Ga2TeSe (P63mc) by r2SCAN+D3(BJ) -> unit cell dimension a 3.918 Å, unit-cell parameter c 16.52 Å, ρ 5.234 g/cm^3, mean nearest-neighbour (NN) spacing 2.495 Å, shortest Te nearest-neighbour distance 2.619 Å, d_max from Te to its first coordination shell 2.619 Å
InAg2Gd2 (P4/mbm) by PBEsol -> transverse wave speed c_T in a polycrystalline solid 1.775 km s⁻¹, Debye temperature from elastic constants 206.4 K
Cd4S2SeTe (C2) by Stillinger-Weber (force field) -> transverse wave speed c_T in a polycrystalline solid 2.399 km s⁻¹, Debye temperature from elastic constants 262.4 K
Zn3Be2S3Te2 (R3m) by MACE-MPA-0 (machine-learned potential) (remark: without LO-TO splitting) -> top zone-centre optical mode 526 1/cm